Calculations on the second transition state in the aqueous cleavage of the B-O bond of B(OH)2-OSi(OH)3 (a cluster model of borosilicate glass) by HF2⁻ (4 further explicit waters, etchant at 1 mol/L, associative path; at this point: B-O breaks and H transfer) with ωB97M-V/SMD//B3LYP-D4 yield a B-O Wiberg bond order (bond to the leaving group) of 0.28, an intrinsic atomic orbital charge on the central B of 0.99 e and an intrinsic atomic orbital charge on the leaving O of -0.86 e.

With ωB97M-V/SMD//B3LYP-D4, we obtain for the second transition state in the aqueous cleavage of the B-O bond of BF2-OSi(OH)3 (a cluster model of borosilicate glass) by HF with H3PO4 (3 further explicit waters, etchant at 1 mol/L, its parts already together, associative path; at this point: H transfer) a B-O Wiberg bond order (bond to the leaving group) of 0.64, an intrinsic atomic orbital charge on the central B of 1.08 e and an intrinsic atomic orbital charge on the leaving O of -0.80 e.